First-principles data

When RbSbSeTe [R3m] is calculated with a learned potential, on slabs that it relaxed and DFT didn't, the mean surface energy of the equilibrium shape, from slabs that a learned potential relaxed and DFT didn't is 0.26 J/m², the share of the equilibrium shape on its main form of face, from slabs that a learned potential relaxed and DFT didn't is 69 %, the flatness of the equilibrium shape, from slabs that a learned potential relaxed and DFT didn't is 1, the elongation of the equilibrium shape, from slabs that a learned potential relaxed and DFT didn't is 1.2 and the sphericity of the equilibrium shape, from slabs that a learned potential relaxed and DFT didn't is 0.88.

When Hg2Be2AuAlTe6 [C2] is calculated with HSE06 hybrid DFT, the computed least direct gap is 1.50 eV.

We ran r2SCAN+U on the (010) surface of La4Ni3O9 [Cmc21] (on: anion) and found that its adsorption energy of H on an anion is -0.35 eV.

We ran r2SCAN meta-GGA on FeHfSn [P6₃mc] and found that its net magnetic moment is 0.00 μB/atom.

When Ac₂Mo₃O₁₂ [C2/c] is calculated with r2SCAN meta-GGA, the shear modulus is 27 GPa and the Young's modulus is 69 GPa.

When I₅IrSn [P2₁] is calculated with r2SCAN meta-GGA, the computed band gap is 1.60 eV.

We ran r2SCAN meta-GGA on In₂N₃Zn₂ [P3̄m1] and found that its volume is 15.4 Å³/atom.

When MoO₆W [P6̄] is calculated with HSE06 hybrid DFT, the computed least direct gap is 4.12 eV.

We ran an optimally tuned hybrid (PBE-based, with a spin-orbit correction) on H₂ISc [P2₁/c] and found that its computed excess of the least direct gap over the band gap, by the optimally tuned hybrid is 0.20 eV.

We ran r2SCAN meta-GGA on MgRhSn₂ [Cmcm] and found that its shear modulus is 40 GPa and its Young's modulus is 106 GPa.

We ran LAK on Ca₂O₈Zr₃ [P1̄] and found that its volume is 13.7 Å³/atom.

We ran r2SCAN meta-GGA on O₆RuSi₂ [P4₂/mnm] and found that its net magnetic moment is 0.00 μB/atom.

When Ba₂CrNi₈O₃₂Sr₂V₇ [P1] is calculated with r2SCAN+U, the density is 4.89 g/cm³ and the energy above competing phases is 12 meV/atom.

When AlOSnTaTi₅ [Pmn2₁] is calculated with r2SCAN meta-GGA (remark: the magnetic order is undecided), the largest atomic moment is 0.13 μB, the magnetisation is 0.05 T, the size of the spin polarisation at Fermi level is 9 % and the lead of parallel spins over the best other order is 1 meV per magnetic atom.

When Ag₂C₁₆GdN₁₂Rh [Pm] is calculated with r2SCAN+rVV10, the formation energy is 0.38 eV/atom.

We ran r2SCAN meta-GGA on BaCuGa [C2/m] and found that its density is 5.58 g/cm³, its energy above competing phases is 19 meV/atom, its cohesive energy is 3.25 eV/atom and its states at Fermi level is 0.72 per eV per atom.